First-principles data

the gas-phase dissociative electron attachment e⁻ + Ni(EtCp)(OH) → Ni(EtCp)⁻ + OH was studied in r2SCAN-D4//ωB97X-D3(BJ) (remark: not checked against measurements; a ground state's spin is unsure), where its thermochemical threshold energy at 0 K equals 3.54 eV.